## Zr2HfSe2Te4 (Cm, #8), two-dimensional structure, 1-layer
rVV10 results
cleavage energy: 0.4 J/m²

## Ga4Al2N5As (P3m1), O substituting for N (site 5 of 5), 1 in 15
r2SCAN+D4 results
density of states within about 0.4 eV of the Fermi energy: 0.134 states/eV per atom

## SnN2 (Pa-3), (001) surface, 12.7 Å film
DFT-HSE06 results
surface energy: 1.6 J/m²

## MnK6Te4 (P63mc, #186), neutral V_Te center (7-fold site), 44-atom host supercell
DFT-r2SCAN results
net magnetic moment of the simulation cell (spin only): 20 Bohr magnetons
maximum atom-resolved spin moment: 4.732 Bohr magnetons

## RhAgCuI6 (R3, #146)
HISS+SOC results
computed bandgap: 0.0 eV

## Hf5S8 (R-3m, #166), Se_S center (3-fold site), 1 out of 16
r2SCAN-L results
remark: doubtful: it includes the strain energy of another functional's geometry
substitutional energy: 0.6 eV

## Al5Ru2Mn (I4/mmm, #139)
DFT-PBEsol results
mean atomic volume: 13 Å^3/atom

## AuBaSbSe3 (P21/m, #11)
PET-MAD-S 1.6 (machine-learned potential) results
mean atomic volume: 28 Å^3/atom

## Sn4GeSi3 (R3m, #160), neutral V_Si center (next to 4 Si), 32-atom host supercell
DFT-PBEsol results
remark: doubtful: the average over energy may be far from the value at the Fermi level itself, and can even change the other way
density of states within about 0.4 eV of the Fermi energy: 0.247 states/eV per atom

## Cu4YP2 (001) (P42/mnm, #136), d_slab = 5.6 Å
optB86b-vdW results
density of states within about 0.2 eV of the Fermi energy: 0.348 states/eV per atom

## PbCd2HgSe4 (I-42m)
DFT-r2SCAN results
formation enthalpy: -0.5 eV/atom

## ScInN2 (P-4m2), neutral F interstitial, 32-atom cell
DFT-PBEsol results
computed largest gap near EF: 1.331 eV
computed energy separation between the highest filled and lowest empty states: 0.000 eV

## CoSe (R-3m), sheet, 4 layers
rVV10 results
density of states within about 0.2 eV of the Fermi energy: 1.072 states/eV per atom

## Ba2CN2Br2 (C2/m)
DFT-HSE06 results
computed bandgap: 5.0 eV

## VHfO4 (C2/m, #12)
TASK results
maximum atom-resolved spin moment: 1.114 Bohr magnetons

## RuTiPb2O6 (Pm, #6)
HSE12 results
remark: doubtful: the k-mesh, or the interpolation on it, may be too coarse
directional harmonic mean hole mass ⟨1/mh*⟩⁻¹: 0.711 m_e

## GaRh3CaGe (P-6m2, #187), neutral Ga_Ge center, 36-atom host supercell
DFT-HSE06 results
density of states within about 0.4 eV of the Fermi energy: 0.357 states/eV per atom

## NiCo2Fe2 (R3m, #160)
EAM (force field) results
G_VRH: 49.30 GPa
Hill-averaged Young's modulus: 133.6 GPa
c11: 265.9 GPa
c12: 113.6 GPa
c13: 81.70 GPa
c33: 290.8 GPa

## HfTiNb2Ge2 (I4mm)
PET-OMat-S (machine-learned potential) results
bulk modulus: 143 GPa

## IrSc6Sb2 (P31m, #157), neutral V_Sb center, 27-atom host supercell
rev-vdW-DF2 results
density of states within about 0.4 eV of the Fermi energy: 1.161 states/eV per atom

## Ni4PtLa2Sb3 (C222, #21), Sn_Sb center (5-fold site), 1 out of 9
DFT-r2SCAN results
substitutional energy: 0.6 eV

## CaPdAuGa2 (P4/nmm), (100) surface, 8.4 Å film
r2SCAN+rVV10 results
electron work function: 4.0 eV

## SnY4N2S (P-6m2, #187), Te_S center, 1 out of 4
DFT (LDA) results
density of states within about 0.4 eV of the Fermi energy: 0.338 states/eV per atom

## ZrSc5N6 (010) (C2/m, #12), d_slab = 9.5 Å
DFT-PBEsol results
surface energy: 2.9 J/m²